Calculated properties

We ran DFT-LDA on a sheet of WSe2 (two layers, turned 180°, Se over a hollow) and found that its electron affinity is 3.88 eV.

We ran GGA-PBEsol on monoclinic PtPdTe$_{2}$ in P2$_{1}$/m and found that its lattice parameter along the a axis is 6.886 Å, its b lattice parameter is 3.970 Å, its cell parameter along the c axis is 6.902 Å, its ρ is 10.39 g/cm^3, its nearest-neighbor distance averaged over all atoms is 2.596 Å and its β angle of the conventional unit cell is 109.5 deg.

We ran HSEsol on a 2D sheet of GaSe and found that its computed E$_{g}$^dir is 2.989 eV.

We ran PBE+D3(BJ) on a 2D sheet of BiSbTe$_{3}$ (double layer, interlayer rotation 180°, Te–Te eclipsed across the interface) (remark: doubtful) and found that its electron affinity is 4.30 eV.

When a 2D sheet of Bi$_{2}$Se$_{2}$Te (double layer, interlayer rotation 180°, Se–Se eclipsed across the interface) is calculated with PBE+D3(BJ), the ionisation energy is 5.65 eV.

We ran DFT-LDA on tetragonal Sn$_{2}$Co$_{4}$VTi in P4/mmm (1/1 superlattice) and found that its maximum local spin moment is 0.847 μB.

When monoclinic ordered PbSnSe$_{0.5}$S$_{0.5}$Te in Pm (2/2 superlattice) is calculated with GGA-PBE, the ρ is 6.819 g/cm^3, the lattice parameter along the a axis is 8.871 Å, the b lattice parameter is 4.413 Å and the cell parameter along the c axis is 12.67 Å.

We ran WC on monoclinic ordered Hf$_{0.5}$Ti$_{0.5}$N in C2/m and found that its N(E) within ~0.4 eV of E$_{F}$ is 0.397 states/eV per atom.